Calculated properties

Crystal & Symmetry & System & Functional & Remark & Result \\
\hline
MgZn$_3$CdTe$_5$ & P1, No. 1 & - & PBEsol & - & mass density 5.352 g/cm³; average nearest-neighbor distance ⟨d$_{NN}$⟩ 2.663 angstrom; lattice parameter a 6.233 angstrom; unit-cell edge length b 7.593 angstrom; c-axis length 7.643 angstrom; average distance from Zn to its 4 nearest neighbors 2.635 angstrom \\
Ba$_2$CN$_2$F$_2$ & P-3m1, No. 164 & - & PET-MAD-S 1.6 (machine-learned potential) & - & Voigt–Reuss–Hill shear modulus 11.37 GPa; Young's modulus E in the Hill approximation 31.92 GPa; stiffness matrix element C11 85.15 GPa; stiffness matrix element C12 36.67 GPa; stiffness matrix element C13 41.33 GPa; stiffness matrix element C33 90.86 GPa \\
TiCuAg & I4mm, No. 107 & - & LAK & doubtful: it includes the strain energy of another functional's geometry & formation energy per atom 0.14 eV per atom \\
Li$_2$NaTaS$_4$ & P-42m, No. 111 & +3% biaxial strain parallel to (001) & r²SCAN & - & lattice parameter a 6.267 angstrom; c-axis length 6.843 angstrom; mass density 2.138 g/cm³; average nearest-neighbor distance ⟨d$_{NN}$⟩ 2.423 angstrom; smallest first-neighbour distance of lithium 2.572 angstrom; longest Li bond length in the first coordination shell 2.572 angstrom \\
BaZnOSe & P3m1, No. 156 & - & HSE06 & - & formation energy per atom -1.88 eV per atom \\
B$_2$NP & Pmc2$_1$, No. 26 & +3.6% biaxial strain parallel to (001) & r²SCAN & - & lattice parameter a 2.989 angstrom; unit-cell edge length b 5.212 angstrom; c-axis length 4.763 angstrom; mass density 2.981 g/cm³; average nearest-neighbor distance ⟨d$_{NN}$⟩ 1.737 angstrom; smallest first-neighbour distance of phosphorus 1.933 angstrom \\
B3AsPSb & Cm & - & LDA & - & volume per atom 14.1 Å³/atom \\
ZnCrF6 & R-3 & +2.4% uniaxial strain along [0001] & MACE-MPA-0 (machine-learned potential) & - & volume per atom 13.7 Å³/atom \\
Rb3LuCl6 & R-3 & - & SevenNet-0 (machine-learned potential) & - & volume per atom 35.4 Å³/atom \\
Ca$_2$SrWO$_6$ & C2/m, No. 12 & - & r²SCAN+D3(BJ) & - & wavenumber of the lowest-lying optical phonon at the Brillouin zone centre (negative if imaginary) -33.09 1/cm; mean clamped-ion dielectric constant 3.972; direction-averaged n(0) 1.993 \\
PdTl2F6 & Fm-3m & -0.75% uniaxial strain along [110] & r²SCAN & without LO-TO splitting & ω$_{max}$(Γ) 590 1/cm \\
W2SeSTe2 & Pm & - & optPBE-vdW & doubtful & electron effective mass m* 0.69 m_e \\
CoPdNi$_4$ & Cmmm, No. 65 & (001) plane strained biaxially by +2.25%, remaining dimensions unchanged & HISS & doubtful: it relaxed to a cell whose proportions differ from the given one's by over 8% & calculated VBM–CBM gap 0.00 eV \\
ZnAlInTiO$_6$ & R3, No. 146 & - & MACE-MPA-0 (machine-learned potential) & - & formation energy per atom -2.43 eV per atom \\
TiMo$_2$ & Fmmm, No. 69 & - & PBEsol & - & density of states within about 0.2 eV of the Fermi energy 1.023 states/eV per atom; average v$_F$ 4.684 10⁵ m/s; Voigt–Reuss–Hill shear modulus 82.56 GPa; Young's modulus E in the Hill approximation 219.4 GPa; ν$_{VRH}$ 0.329; isotropic aggregate V$_P$ 6.126 km s⁻¹ \\
HfMoB$_2$ & Amm2, No. 38 & - & optB88-vdW & - & volume per atom 11.5 Å³/atom \\